Computed values

B4 Fe2 Ni1 Os1 [Pm]
functional: PBEsol
remark: doubtful: it includes the strain energy of another functional's geometry
energy of mixing from OsFe3B4 and OsNi3B4 in the Pm structure: -15.26 meV/atom